Q: What does PBEsol give for the (11-20) surface of PdNi2Si4 (space group R-3m) (9.1 Å film)?
A: The surface energy σ is 1.67 J/m2.